First-principles data

1. Cl–H bond scission in adsorbed HCl on Mo(110) with a Cl precoverage of 8.0 × 10^14 cm⁻², 1.12 nm² of surface per periodic cell: harmonic transition-state theory on RPBE//rev-vdW-DF2 (remark: the layer rearranges into a higher form than its reference, and a lower one may exist; any barrier to entering the layer is left out; the saddle is mainly another motion than the bond's breaking) log10 of the reactive sticking coefficient at 300 °C, neglecting site blocking by the layer -10.0